Computed values

a shorted metal/AlN/metal structure ((0001)-oriented wurtzite film, Ru(0001) electrodes) (8 cation planes thick, hcp Ru strained to fit the film, abrupt single-domain model, with 1/3 N removed for each outermost cation at its top interface) was studied in r²SCAN+rVV10 (remark: not checked against measurements; such voltages were far off in lab checks, mostly with the wrong sign), where its (φ_n^top − φ_n^bottom)/e at zero displacement field equals -1.69 V. An O atom (bonded to 3 Ga; 2.46 Å from the defect) at interstitial H (charge -1; as a hydroxyl; nearest metals Ga at 2.4 Å, Ga at 2.5 Å, Ga at 2.5 Å, Ga at 2.7 Å and Ga at 2.8 Å) in amorphous In-Ga-O with In:Ga = 1:5 was studied in r2SCAN meta-GGA (remark: not checked against measurements; a learned potential made the glass; metals trap two of the electrons, and in HSE06 such forms are almost never as stable as charge +1; without the cell's charged background, about 0.2 eV higher per unit of positive charge; with the core hole its sign may differ), where its initial-state O 1s core-level binding energy shift relative to the O average in the defect-free film equals 0.18 eV and its defect-induced initial-state shift in the O 1s binding energy of the same atom equals 0.10 eV. F_i migration along the (110) twin boundary of MnP-structure NiSi was studied in DFT (PBEsol) (remark: not checked against measurements; a path might leave an antisite behind; some host atoms leave their sites in the lowest form), where its energy barrier to migration along [001] equals 1.03 eV, its energy barrier to migration along [11̄0] equals 1.03 eV, its minimum migration barrier over directions, relative to the bulk value equals 0.56 eV and its migration barrier in the easiest direction minus the bulk's, plus the segregation energy equals -0.36 eV. Within HSE06 on r²SCAN geometries, a Ga atom (with a share of the trapped electrons; neighbours O at 1.84, 1.90 and 1.99 Å; nearest metal In at 2.82 Å; 1.6 Å from the defect) at an O vacancy with one H 2.3 Å away (charge -1; as H on metal; the missing O was bonded to 4 In; the metals nearest to the vacant site are Ga at 1.6 Å, In at 2.2 Å, In at 2.3 Å, In at 2.6 Å and In at 3.7 Å) in amorphous In-Ga-O with In:Ga = 3:1 (remark: such values missed their lab check; a learned potential made the glass; it may ionize in a larger cell; metals trap two of the electrons, and in HSE06 such forms are almost never as stable as charge +1; the sign means little, as η is near 1) is found to have a ⁷¹Ga C_Q of 25.7 MHz and an electric-field-gradient (EFG) asymmetry η of 0.91. Within r²SCAN ΔSCF on r²SCAN+rVV10 geometries, a C atom (in C12H10Co2O6; bonded to C, O and Co, and to Al of the surface; one of 2 alike) of reacted dicobalt hexacarbonyl tert-butylacetylene (rearranged) on pristine Al(111) (surface coverage 0.91 nm⁻²) (remark: its lab check passed, but had no case like this; other products may be lower) is found to have an E_B(C 1s) (E_F = 0, calibrated to one experimental line) of 284.96 eV. The recoil ejection of SiO from the surface of Si0.5Ge0.5(100)-(2×1), with one H on each dimer atom, then modified (added O: 0.8 per nm²) (kick along the outward normal to the group SiO as a whole with ligands that it shared with its neighbours, which has 3 Si-Ge and 1 O-Si bonds to the surface and whose Si lies 2.83 Å below the highest atom, 1.22 nm² cell at 0 K, one trajectory after a recoil of 10.31 eV) was studied in r²SCAN molecular dynamics, where its perpendicular kinetic energy E_⊥ of SiO at 8.09 fs equals 8.85 eV, its perpendicular kinetic energy E_⊥ of SiO at 16.82 fs equals 6.20 eV, its perpendicular kinetic energy E_⊥ of SiO at 27.3 fs equals 4.09 eV, its perpendicular kinetic energy E_⊥ of SiO at 40.8 fs equals 2.97 eV, its perpendicular kinetic energy E_⊥ of SiO at 54.3 fs equals 2.51 eV and its perpendicular kinetic energy E_⊥ of SiO at 70.8 fs equals 2.10 eV. A defect pair of a substitutional Zn impurity at the Ga site and a substitutional Cd impurity at the Ga site in GaN (charge -1, spin 1/2, about C1 symmetry, nucleus: Ga with 4 N at 1.91 to 1.95 Å, 1.91 Å from the atom with the most spin) was studied in DD-PBE0 on HSE06 geometries, where its ⁶⁹Ga quadrupolar coupling constant C_Q equals -7.48 MHz and its net spin within the atom's Voronoi cell equals -0.004 electrons. Within ωB97M-V/SMD//B3LYP-D4, the aqueous cleavage of the Si-Si bond of SiF-Si at a corner of a ten-atom cage cut from silicon and capped with H, as on a (111) face (a cluster model of silicon) by HF with H3O⁺ (associative reaction path, 1 M etchant as a preformed complex, 3 added explicit waters) (remark: this method missed its lab check) is found to have a largest free energy barrier at 25 °C measured from the reactants or any preceding minimum of 120.7 kJ mol⁻¹ and a log10 of the pseudo-first-order Eyring rate constant per bond in s⁻¹ at 25 °C and 1 mol/L preassociated etchant of -8.4. CCCHC(CF)O* → CCCHC(C)O* + F* on Al/Cu-terminated θ-CuAl₂(101) was studied in RPBE//rev-vdW-DF2 (remark: the surface itself rearranges), where its activation energy from the adsorbed reactant equals 0.98 eV. Within rev-vdW-DF2, the band of the twist of CH2 bonded to C and Ru (mixed with the rock of CH2 bonded to C and Ru; 2 modes per cell) at the reacting site after the step O-H* + Ru(EtCp)(dmpd) → O-Ru(dmpd)* + EtCpH (dmpd = 2,4-dimethylpentadienyl) on hydroxylated (101) face of α-cristobalite SiO₂ with 4.9 OH nm⁻² present as single silanols (1.6 nm² per periodic cell) (remark: such values missed their lab check in r2SCAN+rVV10; the product may have lower forms) is found to have an intensity-weighted mean harmonic frequency of 824 cm-1. a perovskite (SrHfO₃)_8 cell with In occupying 1 and Nb occupying 1 of the Hf positions (most favorable arrangement found, cell and ions relaxed, space group P1̄, referred to pseudo-cubic axes a ≤ b ≤ c) was studied in DFT (PBEsol) (remark: the same calculation in PBEsol on the r2SCAN+rVV10 structure missed its lab check), where its ε_∞,aa equals 4.53, its ε_∞ (E ∥ b) equals 4.56 and its electronic (ion-clamped) permittivity along c equals 4.53. Within r2SCAN meta-GGA, an O atom (bonded to 1 In and 3 Zn; to 4 Zn without the defect; 3.56 Å from the defect) at interstitial H (charge -1; as a hydroxyl; nearest metals Zn at 2.3 Å, Zn at 2.3 Å, Zn at 2.5 Å, Zn at 2.5 Å and In at 2.6 Å) in amorphous In-Zn-O with In:Zn = 1:5 (remark: not checked against measurements; a learned potential made the glass; it may ionize in a larger cell; metals trap two of the electrons, and in HSE06 such forms are almost never as stable as charge +1; without the cell's charged background, about 0.2 eV higher per unit of positive charge; with the core hole its sign may differ) is found to have an initial-state O 1s core-level binding energy shift relative to the O average in the defect-free film of -0.47 eV and a defect-induced initial-state shift in the O 1s binding energy of the same atom of -0.61 eV.